Calculated properties

vdW-DF2 predicts that SiMe3(OH) adsorbed on bare NiSi(010), in the setting Pnma, whose b is the shortest axis (non-dissociative adsorption, θ = 0.89 nm⁻²) (remark: not checked against measurements; the thin slab distorts; the surface is metastable, as it has a lower form) has an adsorption energy (negative if bound) of -0.75 eV. rev-vdW-DF2 predicts that SiBr2 adsorbed on Si-terminated Mo5Si3(110) (remark: this method missed its lab check) has an adsorption energy (negative if bound) of -2.64 eV and a formation energy (against HBr(g), SiH4(g) and H2(g)) of -2.86 eV.